Within LDA, tetragonal (P42/nmc) HfO2 doped with 6.25 at.% Ti (cation basis) (in-plane lattice fixed to the polar phase's (111) plane at 0% biaxial strain, most stable orientation of this phase, one Hf30Ti2O64 special quasirandom structure) (remark: the same calculation in r2SCAN+rVV10 missed its lab check; the tetragonal cell is distorted, and is tetragonal only on average; functionals disagree widely) is found to have a mean strain-clamped static permittivity, electronic plus ionic of 70.8, an out-of-plane static permittivity at fixed strain, fourfold axis about 55° from the film normal of 40.5, a smallest principal component of the clamped static dielectric tensor of 18.8, an intermediate principal static κ at fixed strain of 47.8 and a greatest principal value of the static relative permittivity tensor at zero strain change of 145.8. Within HSE06, an interstitial W atom (W_{i}) in α-Al2O3 in R-3c, no. 167 (most stable geometry for each charge state) (remark: not checked against measurements) is found to have an E(2+/+) - E_VBM of 5.44 eV, a pressure coefficient of the (+2/+1) charge transition level with respect to the valence band edge of -8 meV/GPa and a pressure coefficient of E_C − ε(+2/+1) of 59 meV/GPa.